Computed values

| compound | case | method | remark | intensity-weighted band center in the harmonic approximation [cm^-1] |
|---|---|---|---|---|
| (101)-oriented alpha-cristobalite SiO2 with 4.9 Q3 Si-OH surface sites per nm² | band of the rock of CH3 bonded to Si (mixed with the antisymmetric Si-C stretch of CH3 bonded to Si; the 2nd highest in wavenumber of 3 such; 2 modes per cell) at the reacting site before the step O-SiMe3* + SiH2(NEt2)2 → O-SiH2(NEt2)* + SiMe3(NEt2) (earlier: SiMe3(NMe2) binds at O-H and loses NMe2 as HNMe2), A_cell = 1.6 nm² | rev-vdW-DF2 | such values missed their lab check in r2SCAN+rVV10 | 747 |